We ran DFT (r2SCAN) on a (100) slab of C15b Laves phase CaMgNi4 (terminated by half a plane of Ca over 2 Ni) and found that its tensile surface stress averaged over directions is 2.0 N/m.
When O-site N in ordered PbZr0.75Ti0.25O3 in P1 (Wyckoff position 1a at (0.03, 0.38, 0.02), chemical potentials most favourable to the defect) is calculated with r2SCAN with HSE06 band edges (remark: further charges may be stable), the formation energy with Fermi level at valence band top (charge +3) is -0.30 eV, the formation energy with Fermi level at valence band top (charge +2) is 0.92 eV, the formation energy with Fermi level at valence band top (charge +1) is 2.49 eV, the formation energy with Fermi level at valence band top (charge 0) is 3.47 eV and the formation energy with Fermi level at valence band top (charge -1) is 4.55 eV.
When a (110) slab of Y3TaO7 in Cmcm (terminated by half a plane of O over 3 O, from the bulk band edges) is calculated with DFT (r2SCAN), the electron affinity is 2.9 eV.
When a Rh vacancy defect in NbRhGe in F-43m is calculated with r2SCAN with HSE06 band edges, the transition level above valence band (+1/0) is 1.30 eV and the transition level below conduction band (+1/0) is 0.04 eV.
When a (0001) slab of CoPtO2 in R-3m (terminated by Pt over O) is calculated with r2SCAN+U, the work function is 5.2 eV.
We ran r2SCAN with HSE06 band edges on Li at an interstitial site in polar orthorhombic HfO2 in Pca21 (growth conditions giving the lowest defect formation energy) (remark: further charges may be stable) and found that its formation energy with Fermi level in mid gap is 0.26 eV.
We ran r2SCAN with HSE06 band edges on an As vacancy defect in Sr2Zn2As3 in C2/m (4i position, fractional coordinates 0.43, 0, 0.38) and found that its transition level above valence band (+1/0) is 0.48 eV, its transition level below conduction band (+1/0) is 0.17 eV, its transition level above valence band (0/-1) is 0.54 eV and its transition level below conduction band (0/-1) is 0.12 eV.
When a (110) slab of Ge2O3F2 in P-1 (terminated by half a plane of F over GeF) is calculated with DFT (r2SCAN), the tensile surface stress averaged over directions is -2.6 N/m.
We ran r2SCAN with HSE06 band edges on H at an interstitial site in Cu2MgSiS4 in I-42m and found that its transition level above valence band (+1/-1) is 1.28 eV and its transition level below conduction band (+1/-1) is 1.70 eV.
We ran DFT (r2SCAN) on a (111) slab of Zn3N2 in Ia-3 (terminated by 3 Zn over 6 Zn, 3 Zn and 6 N, from the bulk band edges) and found that its ionization energy is 4.0 eV.
We ran r2SCAN with HSE06 band edges on Ga-site Si in RbGaCr2O8 in C2/m (in equilibrium with the host's decomposition products) (remark: further charges may be stable) and found that its formation energy with Fermi level in mid gap is 0.77 eV.
When La2FeC in Immm is calculated with r2SCAN+rVV10, the layer spacing in the crystal is 7.31 Å and the shortest contact between layers is 4.53 Å.